formula  symmetry  theory  remark  ΔEf [eV atom⁻¹]  experiment
CaIrO3-type magnesium metagermanate  -  optB88-vdW  -  -2.21  MgGeO3 (phase not stated): formation enthalpy -1208.3 kJ/mol (298 K)
Ca2SiO4 (C2S)  P63mc  DFT (PBEsol)  -  -2.94  Ca2SiO4 (β, P21/c): formation enthalpy -551.1 kcal/mol (298 K)
W3Ta3PtAg  Pmmm  DFT (PBEsol)  -  0.05  -
8H-SiC  P63mc  PET-OMat-S (machine-learned potential)  -  -0.26  SiC (phase not stated): formation enthalpy -15.2 kcal/mol
LiAgGa2Si2  P-3m1  DFT (PBEsol)  doubtful: it includes the strain energy of another functional's geometry  0.10  -
WMoO4  P-6m2  PBE+D3(BJ)  -  -1.89  -
InLiSe  P4/mmm  optB86b-vdW  doubtful: it includes the strain energy of another functional's geometry  -0.51  -
Cu2InAlO4  P-31m  PBE+D3  doubtful: it includes the strain energy of another functional's geometry  -1.57  -
CsRbCl2  P-3m1  MACE-MPA-0 (machine-learned potential)  -  -2.02  -
Rb2WCl3I3  R3m  DFT (PBEsol)  -  -1.09  -
SnSiO4  P21  r2SCAN+D3(BJ)  doubtful: it includes the strain energy of another functional's geometry  -2.25  -
CoCu3Al  P213  DFT (PBE)  -  -0.07  -
ZrGeO4  I-4m2  r2SCAN meta-GGA  -  -2.69  -
Sc6Y2CN  Fm-3m  r2SCAN meta-GGA  -  -0.37  -
Ge7Sn  Amm2  r2SCAN+D3(BJ)  -  0.04  -
BaSr2V6O15  C2  PBE+U  -  -2.75  -
Pb2CdSeTe2  I4mm  r2SCAN meta-GGA  -  -0.50  -
Hf2S2SeTe  P3m1  rev-vdW-DF2  -  -1.22  -
Ni2TeSe  P-6m2  DFT (PBEsol)  -  -0.23  -
TiVC2  R-3m  WC  -  -0.79  -
Sr3Al3Si2TaO14  P321  SevenNet-l3i5+D3(BJ) (machine-learned potential)  -  -3.13  -
Ga2SbCl  P-6m2  r2SCAN+rVV10  doubtful: it includes the strain energy of another functional's geometry  -0.22  -
CaF2-type PtGa2  -  rSCAN  doubtful: it includes the strain energy of another functional's geometry  -0.62  -
SiGe  R3m  PET-OMat-S (machine-learned potential)  -  0.02  -